CHGNet 0.3.0 (machine-learned potential) predicts that a sheet of MoSSe has a mean in-plane stiffness (2D Young's modulus) of 72.25 N/m.
PBEsol predicts that ordered Si0.375Ge0.625 (Pm) (+1% biaxial strain in the (010) plane) has a cell length a of 6.887 Å, a length of lattice vector b of 3.930 Å, a c-axis lattice parameter of 13.07 Å, a ρ of 4.201 g/cm^3, a mean nearest-neighbour (NN) spacing of 2.414 Å and a shortest Si nearest-neighbour distance of 2.372 Å.
r2SCAN predicts that ordered Sn0.5Si0.5O2 (Cmmm) (at 3 GPa) has a CBM effective mass of 0.30 mₑ.
r2SCAN+SOC gives bct Sn (I4/mmm) (remark: doubtful: it includes the strain energy of another functional's geometry) a total energy relative to the beta-tin structure of 100.1 meV/atom.